First-principles data

compound, system, theory, remark, result
MgZnO2 (Pmc21) with Ge on 6.25% of the Mg sites (1.3×10²¹ cm⁻³), "ordered alloy, periodic array of neutral dopants, at the undoped r2SCAN lattice, site symmetry m", r²SCAN, not checked against measurements, mean nearest-neighbor distance of Ge 2.155 Å; shortest nearest-neighbor distance of Ge 1.939 Å; longest nearest-neighbor distance of Ge 2.797 Å; displacement of Ge from the lattice site 0.08 Å; mean nearest-neighbor distance of the replaced atom in the undoped host 1.964 Å
GaP (F-43m) at a substitutional Ge doping level of 7.7×10²⁰ cm⁻³ (P-site dopant fraction x = 3.12%), "periodic doping, neutral charge state, lattice vectors held at pristine r2SCAN values, -43m symmetry at the dopant", r²SCAN, not checked against measurements, mean nearest-neighbor distance of Ge 2.390 Å; displacement of Ge from the lattice site 0.00 Å; mean nearest-neighbor distance of the replaced atom in the undoped host 2.361 Å